DFT results

Calculations on a 2D slab of NiPd5Br2 (nickel palladium bromide) with PBEsol yield a DOS within ~0.2 eV of EF of 1.671 states/eV per atom, a degree of spin polarisation around EF of -53.36 % and a largest single-site spin moment (m_max) of 1.164 μB. With PBEsol, we obtain for Al4SbAs3 [P-43m, cubic] an E_form of -0.33 eV atom⁻¹.